First-principles data

With r2SCAN+rVV10, we obtain for the etch step (*Si)SiBr3 + H(g) → *Si• + SiHBr3(g) (H• breaking the last Si-Si back bond) on Si(111), with one H on each top Si atom (1.15 nm² cell) a change in the cell's outward dipole (after the step, with any gaseous product gone, from the surface before the step) of 0.17 e Å.